Calculated properties

porous OSG (SiCOH) network of composition Si$_{27}$C$_{18}$O$_{45}$H$_{54}$ with three Si atoms for every two methyl groups, reaction Si-CH3 + H2S → Si-SH + CH4 of one molecule with one Si-CH3 bond, at the saddle point for cleavage of one 1.84 Å bond selected for a low-lying TS, attacked Si coordinated to 3 O and 1 C, departing C to 3 H and 1 Si at 111°, 111° and 112° relative to that bond / r2SCAN+rVV10 (remark: the glass is a bond-switching model) / Bader charge on the attacked Si atom 3.14 e / QTAIM charge of the leaving C atom -0.57 e / net atomic charge of the molecule's S from Bader analysis -0.49 e / Bader charge q(H) of the transferred atom 0.14 e
H-saturated Si(100)-2×1 (two H per dimer, one on each Si), band of the C-H stretch of CH bonded to two C and Ru (4 modes per cell) at the reacting site after the step Si-H* + Ru(EtCp)(dmpd) → Si-Ru(EtCp)* + Hdmpd (dmpd = 2,4-dimethylpentadienyl), computational cell 1.2 nm² in area / DFT-PBEsol (remark: the product may have lower forms) / avg. bond length (stretching bonds) 1.092 Å
bare θ-TaN(0001), ending in Ta, ordered monolayer of the carboxylic acid C11H5F17O2 (R-COOH → RCOO* + ½ H2, R = 1H,1H,2H,2H-perfluorodecyl) / BEEF-vdW on rev-vdW-DF2 geometries (remark: not checked against measurements; the uncoated surface has a lower, rebuilt form; a small difference, which magnifies errors; at one density or more, a carboxylate has bent over, and binds through its carbon too) / energy change per molecule added on taking the packing density from 2.69 to 3.36 per nm² (negative if energy is released) -4.1 eV / energy change per molecule added on taking the packing density from 3.36 to 3.84 per nm² (negative if energy is released) -0.4 eV
HfO2 [Pca21], Mg on Hf's site next to N on O's site, charge +2, spin 1/2, on the O site with 3 Hf at a mean 2.10 Å, about C1 symmetry, nucleus: O with 1 N at 1.36 Å, 2 Hf at 2.24 to 2.39 Å and 1 Mg at 2.36 Å, 1.36 Å from the atom with the most spin / r2SCAN on HSE06 geometries (remark: the electron may be partly the host's own) / oxygen-17 quadrupole coupling constant (QCC) -12.7 MHz / ∫(ρ↑ − ρ↓) dV over the atom's Voronoi cell 0.134 electrons
SiHSiH_ad → 2 SiH_ad on Rh(100) / r2SCAN+rVV10//rev-vdW-DF2 (remark: not checked against measurements; an adsorbate has partly split) / reaction energy relative to isolated adsorbed species, without coadsorbate interactions -0.03 eV
AlN:Ca,Hf (8.33 and 8.33 cat%, respectively), layered hexagonal structure with the layers fixed flat, lattice-matched in plane to wurtzite (0001), biaxially strained by -2%, one SQS supercell (Al$_{40}$Ca$_4$Hf$_4$N$_{48}$) / DFT (r2SCAN) (remark: not checked against measurements) / a lattice parameter 3.143 Å / lattice parameter c 4.743 Å
wurtzite GaN [P63mc], Mn on Ga's site next to interstitial H, charge 0, spin 5/2, about C3v symmetry, nucleus: Ga with 4 N at 1.93 to 2.00 Å, 2.73 Å from the atom with the most spin, mean of 3 alike / hybrid DFT (HSE06) / C$_Q$(⁶⁹Ga) 11.9 MHz / electric field gradient asymmetry parameter 0.77 / ∫(ρ↑ − ρ↓) dV over the atom's Voronoi cell 0.005 electrons / N$_p$↑ − N$_p$↓ in the atom's PAW sphere -0.003 electrons / d contribution to the site's PAW-sphere spin magnetisation 0.005 electrons
polar Pca2₁ phase of HfO$_2$ with 6.25 cat.% Si and 6.25 cat.% Sn, zero stress, one Hf$_{28}$Si$_2$Sn$_2$O$_{64}$ SQS supercell, coherent switching path through the t-phase / HSE06 on r2SCAN+rVV10 geometries (remark: the polar phase is strongly distorted; the tetragonal structure is distorted) / computed bandgap energy (at the transition state) 5.56 eV
P42/nmc tetragonal Hf$_{0.5}$Zr$_{0.5}$O$_2$, Tm on 12.5% of cation sites, compensating O vacancies on 3.12% of O sites, σ = 0, single SQS configuration, Hf$_{14}$Zr$_{14}$Tm$_4$O$_{62}$ / DFT (r2SCAN) (remark: not checked against measurements) / shortest edge length of the pseudo-cubic unit cell 5.113 Å / intermediate pseudocubic lattice constant 5.118 Å / longest pseudocubic lattice parameter 5.157 Å
H penetration into Mo(111), H overlayer of areal density 15.5 nm⁻² (8 atoms per cell), most weakly held atom penetrating from its optimal site no more than 2.15 Å beneath the surface to its optimal site 2.15 to 4.3 Å beneath it, remainder left adsorbed / rev-vdW-DF2 (remark: not checked against measurements; the saddle leads to a state with another adatom moved) / overall electronic energy barrier (w/o ZPVE) 0.32 eV / zero-point energy correction to the barrier -0.01 eV / preexponential factor A at 300 °C 1e+13 s⁻¹
gaseous W(iPr-amd)(C3H7N)Cl3 (C3H7N has SMILES CC(C)[N-2]), from the crystal with space group P21/c, 8 formula units per primitive cell, an ordered model of a disordered crystal / r2SCAN on an unrelaxed geometry taken from a crystal / S = 1 state energy relative to S = 0 207 kJ mol⁻¹
amorphous mixed oxide of indium, gallium and zinc in the atomic proportions 3:1:1, O atom (neighbours Zn at 1.94 Å (which has 4 O), Zn at 1.96 Å (4 O), In at 2.09 Å (6 O), In at 2.29 Å (5 O)), quenched structure 6, no defects, broadening of 1 eV, energy axis shifted so the ZnO peak matches experiment / LAK with a full core hole on r2SCAN geometries (remark: not checked against measurements; a learned potential made the glass) / O K-edge absorption intensity at the top of peak 1 of 4 (as a cross section) 1.05 Mb / O K-edge XAS peak cross-section (peak 2 of 4) 0.71 Mb / maximum cross-section of the 3rd of 4 peaks in the O K-edge absorption spectrum 0.44 Mb / σ$_{peak}$ (O K-edge, peak 4 of 4) 0.44 Mb
copper (Cu) [Fm-3m, cubic], foreign Co atom on the (100) crystal face, Co embedded in the topmost layer midway between steps, replacing one Cu, Co–Co spacing 7.6 Å parallel to the steps, which run along [011] between 11.4 Å terraces on non-reconstructed vicinal (9 -1 1) / RPBE on rescaled PBEsol geometries / local magnetic moment on Co 1.8 μB
gaseous SiCpMe2, name: (cyclopentadienyl)dimethylsilicon / binary-encounter-Bethe (BEB) theory on Hartree-Fock orbitals with an ωB97M-V threshold (remark: this method missed its lab check) / total electron ionization (EI) cross-section maximum 20.3 Å²
MgO [Fm-3m], Ti on Mg's site next to a vacancy of Mg, charge -1, spin 1/2, about Cs symmetry, nucleus: O with 5 Mg at 2.11 to 2.16 Å and 1 Ti at 2.14 Å, 2.14 Å from the atom with the most spin / hybrid DFT (HSE06) / a$_{iso}$(¹⁷O) 1.22 MHz / anisotropic ¹⁷O hyperfine coupling constant b (A∥ = a + 2b) -0.70 MHz / oxygen-17 quadrupole coupling constant (QCC) -0.66 MHz / electric field gradient asymmetry parameter 0.49 / ∫(ρ↑ − ρ↓) dV over the atom's Voronoi cell 0.004 electrons / N$_p$↑ − N$_p$↓ in the atom's PAW sphere -0.002 electrons
Al$_2$O$_3$ (amorphous, 7.2 surface OH per nm²), C atom (in a molecule with no bond to the surface; bonded to 3 H and Hf; one of 2 alike) of intact adsorbed HfCp2Me2, surface concentration Γ = 0.90 nm⁻² / PBEsol ΔSCF on r2SCAN+rVV10 geometries (remark: not checked against measurements; one small patch, and a learned potential made the glass; the surface is metastable, as it has a lower form) / core-level C 1s binding-energy shift (relative to C bonded to 3 H and Hf in gaseous HfCp2Me2) -0.67 eV
the reaction AlCl2I* → AlCl2* + I* on Al-terminated Ni2Al3(10-11) / RPBE//rev-vdW-DF2 / intrinsic activation energy of the surface step, from the adsorbed reactant 0.27 eV / transition-state energy relative to the gas-phase reactant -1.62 eV
Fe-doped rocksalt AlN with 16.7% of the cation sites substituted, σ = 0, single SQS configuration, Al$_{40}$Fe$_8$N$_{48}$ / r2SCAN+rVV10 (remark: an electronic state is unsure) / volume per cation 16.90 Å³ / net spin magnetic moment of the simulation cell, parallel initial spins 32 μB
amorphous Ga-Zn mixed oxide with a molar Ga-to-Zn ratio of 1:1, O atom (bonded to 1 Ga and 3 Zn; 3.74 Å from the defect) at interstitial H (charge +1; as a hydroxyl; nearest metals Ga at 2.3 Å, Zn at 2.4 Å, Zn at 2.5 Å, Ga at 2.7 Å and Ga at 2.8 Å) / DFT (r2SCAN) (remark: such values missed their lab check; a learned potential made the glass) / C_Q (e²qQ/h) of ¹⁷O 1.19 MHz / quadrupolar asymmetry parameter η$_Q$ 0.35
reaction SiH3N(CH3)2* → N(CH3)2* + SiH3* on Ni/Si-terminated NiSi(111) precovered with 1.9 dmap per nm², 1.54 nm² cell, dmap: 1-dimethylamino-2-propoxide / RPBE//rev-vdW-DF2 (remark: the layer has a lower arrangement that the search missed; any barrier to entering the layer is left out) / transition-state energy relative to the gas-phase reactant 0.45 eV
Ni_4/β-Si$_3$N$_4$(10-10) with surface NH$_2$ and NH densities of 4.5 and 4.5 nm⁻², respectively, adsorbed without reacting with the surface / DFT-PBEsol (remark: the same calculation in r2SCAN+rVV10 missed its lab check; an atom lies within the surface; a lower flat form between the capping groups may have been missed) / ΔE(upright or heaped − flat-lying) -0.63 eV
Hf on Si's site near the interface of pseudomorphic Si0.75Ge0.25 on Si(001), 2.1 Å into the Si0.75Ge0.25 from interface 1, at a site bonded to 4 Si, Fermi level at the VBM of Si0.75Ge0.25, against hcp Hf and Si / DFT (r2SCAN) (remark: one site in one model; includes a wider rearrangement of the stack; not checked against measurements) / defect formation energy in charge state +2 3.20 eV
cubic boron nitride, copper atom occupying a boron lattice site, charge 0, spin 1, about C2v symmetry, nucleus: N with 4 B at 1.55 to 1.57 Å, 4.02 Å from the atom with the most spin, mean of 4 alike / hybrid DFT (HSE06) / N$_p$↑ − N$_p$↓ in the atom's PAW sphere 0.018 electrons
the product complex of the gas-phase silylation MoHCp(CO)3 + SiH4 → MoH(SiH3)(CO)3 + CpH, singlet / ωB97X-D3(BJ) / H-C bond distance (bond that forms during the reaction) 1.10 Å / hydrogen-carbon bond order from Mayer analysis for the bond that the reaction forms 0.96
H$_3$O⁺-mediated hydrolysis of the Ge–O bond of Ge(OH)$_3$-OH in water, 3 additional explicit H₂O, etchant at 1 mol L⁻¹, alternative pathway (associative) rather than the lowest found / r2SCAN-D4/SMD//B3LYP-D4 (remark: this method missed its lab check; probably too high, as the hydronium must stay beside the bond) / activation free energy at 25 °C (largest rise from the reactants or any earlier minimum) 42.4 kJ mol⁻¹
Ga on Ru's site in amorphous Ru37Ta37N26, mean over sites / DFT (r2SCAN) (remark: not checked against measurements; a learned potential made the glass; only 2 sites gave a value) / energy of substitution with Ga and Ru chemical potentials taken from the bulk elements -0.16 eV
encounter complex for gas-phase conversion of YCl$_3$ and Zn(C$_2$H$_5$)$_2$ into Y(C$_2$H$_5$)Cl$_2$ and Zn(C$_2$H$_5$)Cl by ligand exchange, in the singlet electronic state / r2SCAN-D4//ωB97X-D3(BJ) (remark: not checked against measurements) / relative enthalpy at 298 K (vs. separated reactants) -111.3 kJ mol⁻¹
interstitial H near the interface of amorphous Al2O3 on SnO(001), 0.0 Å into SnO off interface 1, relaxed to 1 O bond(s) at charge +1 and to 1 Sn bond(s) at charge -1 / HSE06+D3(BJ) (remark: one site in one model; its depth differs with its charge) / net spin polarization N↑ − N↓ in charge state +1 0.00 μB / nearest-neighbor distance of the H atom, to O, charge state +1 0.975 Å / Q(H) from IAO analysis, charge state +1 0.42 e
2H-tungsten disulphide, sulfur-site vacancy, N↑ − N↓ equivalent to 0 μB at q = 0 and 1 μB at q = -1 / DFT (r2SCAN) (remark: such values missed their lab check) / reorganisation energy λ for q = 0, starting at the q = -1 equilibrium geometry 0.09 eV / S$_{HR}$ in charge state 0, from the geometry of charge state -1 5.8 / effective vibrational quantum ħΩ at charge 0 along the generalized coordinate Q between charge states 0 and -1 16 meV / reorganisation energy λ for q = -1, starting at the q = 0 equilibrium geometry 0.09 eV / S$_{HR}$ in charge state -1, from the geometry of charge state 0 5.8 / effective vibrational quantum ħΩ at charge -1 along the generalized coordinate Q between charge states 0 and -1 16 meV
N_i near the SiO$_2$/Si$_3$N$_4$ interface, in amorphous Si$_3$N$_4$, 1.3 Å from interface 1, coordinated by 1 N and 1 Si in charge state +1 and by 1 N and 2 Si in charge state -1 / hybrid DFT (HSE06) (remark: one site in one model; the glass itself may hold the carrier; this method missed its lab check) / ε$_{vert}$(+1→0) − E$_{VBM}$(a-Si$_3$N$_4$) 2.08 eV / E$_{relax}$ after vertical transition (+1 → 0) 1.38 eV / ε$_{vert}$(0→+1) − E$_{VBM}$(a-Si$_3$N$_4$) -0.27 eV / E$_{relax}$ after vertical transition (0 → +1) 0.97 eV / ΔQ between the relaxed geometries of charge states +1 and 0 1.9 amu^½ Å
Y/V co-substituted anatase TiO$_2$ with 1 Y and 1 V on the Ti sublattice per 16 f.u., lowest-energy configuration found, zero stress, space group P1 / r2SCAN+rVV10 (remark: not checked against measurements) / max. O displacement from ideal site 0.63 Å
amorphous In-Ga mixed oxide with a molar In-to-Ga ratio of 1:2, O atom (bonded to 2 In and 2 Ga; to 2 In and 1 Ga without the defect; 3.20 Å from the defect) at an O vacancy (charge 0; the missing O was bonded to 2 In and 1 Ga; nearest metals Ga at 1.6 Å, In at 1.7 Å, In at 2.7 Å, In at 2.9 Å and Ga at 3.4 Å) / HSE06 on r2SCAN geometries (remark: such values missed their lab check; a learned potential made the glass) / C_Q (e²qQ/h) of ¹⁷O 2.85 MHz